## PtZr₃S₆Se₂ (space group P3m1), (0001) plane strained biaxially by -1.5%
HSE06+D3 results
cell parameter a: 3.603 Å
c-axis lattice parameter: 24.19 Å
density: 5.002 g/cc
mean nearest-neighbor separation: 2.521 Å
min. Se–1NN distance: 2.465 Å
distance from Se to its farthest first-shell neighbor: 2.659 Å

## ordered Ba₀.₅Sr₀.₅Sc₂O₄ (space group P1)
r2SCAN results
electron effective mass: 0.55 m_0